First-principles data

magnesium hafnate (MgHfO3) (R-3, no. 148) was studied in PET-OMat-S (machine-learned potential), where its B_0 equals 144 GPa.

Within SevenNet-0 (machine-learned potential), KLaSe2 (P63/mmc, no. 194) is found to have a B_0 of 31 GPa.